Simulation summary

crystal & symmetry & functional & formation energy from the elements [eV/atom] \\
\hline
Al2 B2 Ga1 P5 & Imm2, No. 44 & DFT (PBEsol) & -0.32 \\
Au5 Lu3 & P$\bar{6}$2m, No. 189 & HSE06 hybrid DFT & -0.82 \\
FeRhS4 & P21/c & DFT (PBEsol) & -0.63 \\
Ag2 Bi1 O2 S2 Sb1 & Imma, No. 74 & rev-vdW-DF2 & -0.74 \\
Cu4 Ga1 O8 Y3 & C2/m, No. 12 & SevenNet-l3i5 (machine-learned potential) & -2.06 \\
Ag1 Mg1 Rb1 Te2 & I$\bar{4}$m2, No. 119 & SOGGA & -0.71 \\
cubic Ca2Sn & Fm-3m & PET-OMAD-S (machine-learned potential) & -0.64 \\
Au1 Ge2 Zr2 & P4/mbm, No. 127 & DFT (PBEsol) & -0.72 \\